Calculated properties

A surface O atom (bonded to 4 Hf; 2.8 Å below the adsorbate-free surface's top heavy atom) beside reacted H2O (split into OH (on Hf) and H (on O)) on bare monoclinic HfO2(001) (coverage 0.95 per nm²) was studied in r2SCAN on r2SCAN+rVV10 geometries (remark: the surface is metastable, as it has a lower form; other products may be lower), where its net Bader charge of the oxygen atom in the ground state equals -1.35 e and its Bader atomic charge q(O) in the core-hole final state, hole charge counted equals -0.82 e.